First-principles data

Task: estimate the HSE06+D3 result for Al(NH<sub>3</sub>)<sub>2</sub>I<sub>3</sub> (space group C2/m).
Answer: energy of formation -0.62 eV per atom